Simulation summary

- Ag on N's site in free-standing monolayer h-BN: r2SCAN+rVV10 (remark: a lower bound, as the guest's own compounds aren't counted; not checked against measurements) formation energy when neutral (B-rich, with Ag from fcc Ag) 6.26 eV, formation energy when neutral (N-rich, with Ag from fcc Ag) 8.95 eV